DFT results

Calculations on tetragonal CeLaSi (I4/mmm) with r2SCAN yield a shortest Ce–Si distance of 3.12 angstrom and a shortest La–Si distance of 3.24 angstrom.
Calculations on Mn6Ga29 (P-1) with r2SCAN yield a single-crystal elastic constant C11 of 152 GPa, a single-crystal elastic constant C12 of 45.6 GPa, a single-crystal elastic constant C13 of 39.0 GPa, a single-crystal elastic constant C22 of 130 GPa, a single-crystal elastic constant C23 of 46.1 GPa and a single-crystal elastic constant C33 of 152 GPa.
Calculations on trigonal SnCa2Rb3Cl9 (P-3m1) with r2SCAN+rVV10 yield an E(VB) − E(VB−1) of 1.46 eV.
Calculations on orthorhombic Ga5Rh2Mg (Immm) with r2SCAN yield an interband imaginary permittivity ε″ at 0.5 eV of 49, an interband imaginary permittivity ε″ at 0.75 eV of 36, an interband imaginary permittivity ε″ at 1 eV of 34, an interband imaginary permittivity ε″ at 1.25 eV of 42, an interband imaginary permittivity ε″ at 1.5 eV of 33 and an interband imaginary permittivity ε″ at 2 eV of 21.
With r2SCAN, we obtain for trigonal potassium hexafluororhodate(IV) (P-3m1) a Néel temperature T_N of 3.6 K, a T_MF of 10 K, a Weiss temperature of -8.9 K, a magnon bandwidth of 5.4 meV, a maximum spin wave speed c_max of 3.4 km/s and a velocity of the slowest spin waves of 0.82 km/s.
Calculations on triclinic C14H16CuN2O6 (P-1) with r2SCAN+rVV10 yield a mean net atomic charge of N from Bader analysis of -1.33 e, a mean net atomic charge of H from Bader analysis of 0.15 e, a mean net atomic charge of Cu from Bader analysis of 1.16 e, a mean net atomic charge of C from Bader analysis of 0.46 e and a mean net atomic charge of O from Bader analysis of -1.24 e.
With r2SCAN+rVV10, we obtain for tetradymite-type Hf2PTe2 a mean net atomic charge of Hf from Bader analysis of 1.75 e, a mean net atomic charge of P from Bader analysis of -1.88 e and a mean net atomic charge of Te from Bader analysis of -0.81 e.
With r2SCAN, we obtain for tetragonal Au3Mn (P4/mmm) a formation enthalpy of -0.21 eV per atom.
Calculations on Rb3LiPu2O6 (C2/m) with r2SCAN+U yield a magnitude of the Pu spin magnetic moment with spin-orbit coupling of 3.42 μ_B and a net spin moment μ_S from a spin-orbit calculation of 7.68 μB per formula unit.
Calculations on Mn12Ge4N3 (P4/m) with r2SCAN yield a maximum local spin magnetic moment μ_spin within a sphere of 3.48 μ_B, a mean spin splitting ⟨ΔE_s⟩ of the filled bands (topmost 1 eV) of 0.086 eV, an average spin splitting within 1 eV above the conduction band minimum of 0.069 eV, a maximum spin polarisation of the current of 23 % and a stabilization energy of the best altermagnetic state over the best competing magnetic state of 1.1 meV per magnetic atom.
With r2SCAN shifted to the HSE06 gap, we obtain for triclinic PdSnB2O6 (P-1) a refractive index extrapolated to infinite wavelength of 1.92, a high-frequency dielectric constant of 3.67, a refractive index n (λ = 589 nm) of 1.96, a double refraction at long wavelengths of 0.235, a birefringence Δn at 589 nm of 0.265 and an Abbe's number of 28.
With r2SCAN, we obtain for cubic RhScSr2O6 (Fm-3m) a V/N of 12.7 Å³/atom.
With r2SCAN+U, we obtain for Cu3Ni4NbO12 (Im-3) a small-sphere absorption in water over the 400–700 nm range of 12 μm²/μm³ and a small-sphere absorption in water over the 700–1350 nm range of 15 μm²/μm³.
Calculations on tetragonal CuNiBaGe2 (I-4m2) with r2SCAN yield an electron occupation of the 5p subshell per barium atom of 6.0, an E_F-referenced center of mass of the occupied Ba 5p partial DOS of -13.57 eV, an electron occupation of the 3d subshell per nickel atom of 8.9, an E_F-referenced center of mass of the occupied Ni 3d partial DOS of -1.92 eV, an electron occupation of the 3d subshell per copper atom of 9.7 and an E_F-referenced center of mass of the occupied Cu 3d partial DOS of -3.62 eV.
Calculations on tetragonal PbMnS2O8 (P43212) with r2SCAN+U yield a rigidity modulus of 29.6 GPa, an E-modulus of 77.9 GPa, a Poisson's ratio (μ) of 0.32, a ρ_calc of 4.76 g/cc, a bulk modulus of elasticity of 71.6 GPa and a Ranganathan–Ostoja-Starzewski anisotropy index of 0.80.
With r2SCAN, we obtain for Hf2CoAs (P21/m) an absolute value of the nuclear quadrupole coupling constant of arsenic of 9.94 MHz and a highest As NQR frequency of 5.09 MHz.
With HSE06, we obtain for K2LiBO3 (C2) a calculated direct gap E_g^dir of 5.54 eV and a bandgap calculated with spin–orbit coupling (SOC) of 5.52 eV.
Calculations on tetragonal NiCoTa4 (P4/mcc) with r2SCAN yield an electron occupation of the 5d subshell per tantalum atom of 4.0, an E_F-referenced center of mass of the occupied Ta 5d partial DOS of -2.26 eV, an electron occupation of the 3d subshell per cobalt atom of 7.8, an E_F-referenced center of mass of the occupied Co 3d partial DOS of -2.26 eV, an electron occupation of the 3d subshell per nickel atom of 8.7 and an E_F-referenced center of mass of the occupied Ni 3d partial DOS of -2.83 eV.
Calculations on orthorhombic CaSr12Ba5 (Cmmm) with r2SCAN yield an electric field gradient V_zz at Ca of 0.25 ×10²¹ V/m², an EFG asymmetry (Ca) of 0.03, an absolute value of the nuclear quadrupole coupling constant of calcium of 0.244 MHz and a highest Ca NQR frequency of 0.052 MHz.
Calculations on La4PdSn (P21/m) with r2SCAN yield a formation enthalpy of -0.59 eV per atom.
With r2SCAN, we obtain for the 151Eu Mössbauer spectrum of BaEu2CoO5 (Immm) a Eu isomer shift relative to EuF3 of -1.1 mm/s.
Calculations on monoclinic Tl4Hg3S2 (C2/m) with r2SCAN+rVV10 yield an E_F-referenced center of mass of the occupied S 3p partial DOS of -2.65 eV.
With r2SCAN, we obtain for monoclinic Ga3Co6Fe (P21/m) an electron occupation of the 4p subshell per gallium atom of 2.6 and an E_F-referenced center of mass of the occupied Ga 4p partial DOS of -4.42 eV.
With r2SCAN, we obtain for tetragonal Zn2Ca3Ba (P4mm) a rigidity modulus of 14.4 GPa, an E-modulus of 35.6 GPa, a Poisson's ratio (μ) of 0.24, a ρ_calc of 3.25 g/cc, a bulk modulus of elasticity of 22.7 GPa and a Ranganathan–Ostoja-Starzewski anisotropy index of 0.22.